orthorhombic AlNiCu2 (Pmm2), on the lattice of IrNiCu2 by DFT (PBEsol) -> intrinsic resistivity at 300 K 6.5 μΩ-cm
CaLaAg2As2 (P-3m1), on the lattice of CaLaPd2As2 by DFT (PBEsol) -> intrinsic resistivity at 300 K 70.3 μΩ-cm
tetragonal Rh2InSn (P4/mmm) by r2SCAN meta-GGA -> intrinsic resistivity at 300 K 22.4 μΩ-cm
TiMoCN (P31m), on the lattice of HfMoCN by r2SCAN meta-GGA (remark: doubtful) -> intrinsic resistivity at 300 K 176.0 μΩ-cm
tetragonal WPt3 (I4/mmm) by r2SCAN meta-GGA -> intrinsic resistivity at 300 K 17.8 μΩ-cm
tetragonal Hf2Zr3Zn (P4/mmm) by DFT (PBEsol) -> intrinsic resistivity at 300 K 68.6 μΩ-cm
Pt2Zn2Si (P-3m1) by r2SCAN meta-GGA -> intrinsic resistivity at 300 K 13.3 μΩ-cm
hexagonal Ca3PtAl3Sn2 (P-62m) by DFT (PBEsol) -> intrinsic resistivity at 300 K 25.0 μΩ-cm
orthorhombic HfTi2PtAu2Al3 (Amm2) by r2SCAN meta-GGA -> intrinsic resistivity at 300 K 62.9 μΩ-cm
SrAg5In (I-4m2) by DFT (PBEsol) -> intrinsic resistivity at 300 K 14.2 μΩ-cm
orthorhombic Y2InAl (Amm2), on the lattice of Y2InSn by r2SCAN meta-GGA -> intrinsic resistivity at 300 K 54.2 μΩ-cm
ScYInGa (P4mm), on the lattice of LaYInGa by DFT (PBEsol) -> intrinsic resistivity at 300 K 55.3 μΩ-cm
Be2Cu (Fd-3m) by r2SCAN meta-GGA -> intrinsic resistivity at 300 K 4.8 μΩ-cm
trigonal YZrSnC (P-3m1), on the lattice of ScZrSnC by DFT (PBEsol) (remark: doubtful) -> intrinsic resistivity at 300 K 24.0 μΩ-cm
tetragonal Pt2Ag (I4/mmm) by r2SCAN meta-GGA -> intrinsic resistivity at 300 K 17.2 μΩ-cm
orthorhombic W5Ru (Cmmm) by DFT (PBEsol) -> intrinsic resistivity at 300 K 23.9 μΩ-cm
rhombohedral Zr2NbMoC3 (R3m) by DFT (PBEsol) -> intrinsic resistivity at 300 K 53.2 μΩ-cm
YVB4 (P6/mmm) by DFT (PBEsol) -> intrinsic resistivity at 300 K 10.5 μΩ-cm
tetragonal Ta2GeSi3 (P4/nmm) by r2SCAN meta-GGA -> intrinsic resistivity at 300 K 10.5 μΩ-cm [experiment: TaGe0.5Si1.5 (alloy, P6222): resistivity = 73 μΩ cm (298 K)]
tetragonal SrZn2Al2 (I4/mmm) by DFT (PBEsol) -> intrinsic resistivity at 300 K 10.0 μΩ-cm
EuGe2-type BaSi2, +1.5% biaxial strain in the (0001) plane, other dimensions held by DFT (PBEsol) -> intrinsic resistivity at 300 K 30.1 μΩ-cm
tetragonal BaPtSnGe2 (I4mm) by r2SCAN meta-GGA -> intrinsic resistivity at 300 K 18.0 μΩ-cm
orthorhombic ZnAlB4 (Immm) by DFT (PBEsol) -> intrinsic resistivity at 300 K 4.7 μΩ-cm
tetragonal Mg3CuAg2 (P4/mmm) by DFT (PBEsol) -> intrinsic resistivity at 300 K 4.1 μΩ-cm